Computed values

Crystal  Symmetry  System  Theory  Remark  Result
Cs4O4Ru(100) slab  I4/m  8.5 Å film  GGA-PBEsol  not the ground state  net spin moment 0.22 μB per atom
Ga6Sr(101) slab  P4/nbm  4.8 Å film  HISS  doubtful: the cells may differ in a second way, such as a distortion that only some of them made, so their differences needn't come from the stated change  vacuum work function 3.33 eV
O6Se2Ti  R3  -  r2SCAN0  -  calculated widest DOS gap near the Fermi level EF 4.801 eV; calculated E_LUMO − E_HOMO 4.801 eV
Hf2TaFe  Fmmm  -  MACE-MPA-0 (machine-learned potential)  -  volume per atom 17.8 Å^3/atom